First-principles data

GeSiO4 (C2), (001)-plane biaxial strain: +1.5% by HSE06@PBE => calculated smallest direct gap 5.749 eV